Calculated properties

| Formula | Space group | Case | Functional | Result |
|---|---|---|---|---|
| Ba2YInTe5 | Cmc21 | holes in the valence band | HSE06 + SOC | Seebeck coefficient α for a doping density of 1e+18/cm³ at 900 K 611 μV/K; Seebeck coefficient α for a doping density of 1e+19/cm³ at 900 K 420 μV/K; Seebeck coefficient α for a doping density of 1e+20/cm³ at 900 K 229 μV/K; Seebeck coefficient α for a doping density of 1e+21/cm³ at 900 K 70 μV/K |
| CaMgF4 | C2/c | - | r²SCAN | ε_∞ 2.08; ionic dielectric constant 4.96; index of refraction 1.44; optical birefringence 0.017; normal-incidence reflectance below the band gap 0.033; electronic polarisability 4.64 Å³ per formula unit |